DFT results

Q: What does r2SCAN+rVV10 give for SiH3(NSi2H6) adsorbed on a full inhibitor layer of aniline (bound by aniline → C6H6N* + ½ H2; 2.7 per nm²), less one molecule per cell, on bare W(110) (1.48 nm² cell)?
A: The shortest distance from the molecule's Si to the surface's W is 2.48 Å, the height of the precursor Si atom above the topmost heavy atom of the undisturbed layer is -0.6 Å and the adsorbate net charge from Bader analysis is -0.93 e.